Calculated properties

* Mg11 Mn2 O13 (space group Immm): r²SCAN+U elastic constant (C44) 139 GPa, elastic constant (C55) 95.7 GPa, elastic constant (C66) 140 GPa
* Ca6 Co3 O12 Rh1 (space group P-1): r²SCAN+U elastic constant (C45) 15.8 GPa, elastic constant (C46) 18.8 GPa, elastic constant (C56) 17.0 GPa
* filled skutterudite CaRu$_{4}$Sb$_{12}$: r²SCAN elastic constant (C11) 188 GPa, elastic constant (C12) 57.4 GPa, elastic constant (C44) 37.2 GPa
* Al1 Fe3 Ni4 (space group I4/mmm): r²SCAN elastic constant (C11) 242 GPa, elastic constant (C12) 145 GPa, elastic constant (C13) 157 GPa, elastic constant (C33) 274 GPa, elastic constant (C44) 114 GPa, elastic constant (C66) 135 GPa
* NdCoAsO (space group P4/nmm): r²SCAN elastic constant (C11) 213 GPa, elastic constant (C12) 59.2 GPa, elastic constant (C13) 73.0 GPa, elastic constant (C33) 124 GPa, elastic constant (C44) 49.2 GPa, elastic constant (C66) 67.4 GPa
* Rb2 S1 Se2 Ti1 (space group P-1): r²SCAN+rVV10 elastic constant (C45) 0.2 GPa, elastic constant (C46) 0.3 GPa, elastic constant (C56) -0.9 GPa
* As2 Gd1 K3 S8 (space group C2/c): r²SCAN+rVV10 elastic constant (C44) 8.0 GPa, elastic constant (C55) 14.6 GPa, elastic constant (C66) 10.0 GPa, elastic constant (C15) 3.5 GPa, elastic constant (C25) 1.9 GPa, elastic constant (C35) 10.6 GPa
* C$_{12}$H$_{8}$AgF$_{6}$N$_{6}$P (space group P-1): r²SCAN+rVV10 elastic constant (C45) 0.5 GPa, elastic constant (C46) -8.6 GPa, elastic constant (C56) -2.3 GPa
* Al1 La2 Sn2 (space group C2/m): r²SCAN elastic constant (C44) 59.0 GPa, elastic constant (C55) 17.1 GPa, elastic constant (C66) 29.7 GPa, elastic constant (C15) -12.6 GPa, elastic constant (C25) 2.5 GPa, elastic constant (C35) -16.7 GPa
* Ga1 Sc2 Si1 (space group P2$_{1}$/m): r²SCAN elastic constant (C46) 16.9 GPa
* Ir2 La5 Zn5 (space group C2/m): r²SCAN elastic constant (C11) 70.3 GPa, elastic constant (C12) 54.4 GPa, elastic constant (C13) 44.8 GPa, elastic constant (C22) 67.1 GPa, elastic constant (C23) 45.2 GPa, elastic constant (C33) 80.8 GPa
* Ag1 Al2 Sc2 (space group P4/mbm): r²SCAN elastic constant (C11) 131 GPa, elastic constant (C12) 68.8 GPa, elastic constant (C13) 59.6 GPa, elastic constant (C33) 120 GPa, elastic constant (C44) 71.2 GPa, elastic constant (C66) 56.3 GPa
* Na2 O12 Te4 W1 (space group C2/c): r²SCAN elastic constant (C46) -9.2 GPa
* Ag1 Ba1 La1 S3 (space group C2/m): r²SCAN+rVV10 elastic constant (C44) 39.3 GPa, elastic constant (C55) 22.2 GPa, elastic constant (C66) 24.7 GPa, elastic constant (C15) 1.1 GPa, elastic constant (C25) -2.7 GPa, elastic constant (C35) -4.0 GPa
* ZrIrSb (space group F-43m): r²SCAN elastic constant (C11) 260 GPa, elastic constant (C12) 114 GPa, elastic constant (C44) 79.4 GPa
* Bi1 O6 Sb1 Zn2 (space group R3): r²SCAN elastic constant (C15) 18.3 GPa
* LaNi5B2 (space group Immm): r²SCAN elastic constant (C44) 52.4 GPa, elastic constant (C55) 121 GPa, elastic constant (C66) 87.1 GPa
* ordered Hf$_{0.5}$Ti$_{0.5}$ (space group Cmcm): r²SCAN elastic constant (C44) 56.0 GPa, elastic constant (C55) 69.4 GPa, elastic constant (C66) 49.8 GPa
* Cu1 Ni1 Te1 (space group F-43m): r²SCAN elastic constant (C11) 135 GPa, elastic constant (C12) 103 GPa, elastic constant (C44) 28.2 GPa
* HgCdTe2 (space group I-42d): r²SCAN+rVV10 elastic constant (C11) 53.1 GPa, elastic constant (C12) 37.8 GPa, elastic constant (C13) 37.9 GPa, elastic constant (C33) 53.3 GPa, elastic constant (C44) 19.7 GPa, elastic constant (C66) 19.6 GPa
* Fe4 Ga2 Ni1 (space group R-3m): r²SCAN elastic constant (C11) 297 GPa, elastic constant (C12) 108 GPa, elastic constant (C13) 78.9 GPa, elastic constant (C33) 315 GPa, elastic constant (C44) 64.9 GPa, elastic constant (C14) 40.5 GPa
* Ir5 Si4 Sr2 (space group Fmmm): r²SCAN elastic constant (C11) 322 GPa, elastic constant (C12) 62.2 GPa, elastic constant (C13) 130 GPa, elastic constant (C22) 207 GPa, elastic constant (C23) 108 GPa, elastic constant (C33) 218 GPa
* Ag1 C1 Ru1 Y2 (space group P4/mmm): r²SCAN elastic constant (C11) 214 GPa, elastic constant (C12) 35.4 GPa, elastic constant (C13) 53.3 GPa, elastic constant (C33) 391 GPa, elastic constant (C44) 36.7 GPa, elastic constant (C66) 38.8 GPa
* Al2 Ni1 Pd1 (space group P4/mmm): r²SCAN elastic constant (C11) 229 GPa, elastic constant (C12) 141 GPa, elastic constant (C13) 152 GPa, elastic constant (C33) 217 GPa, elastic constant (C44) 109 GPa, elastic constant (C66) 107 GPa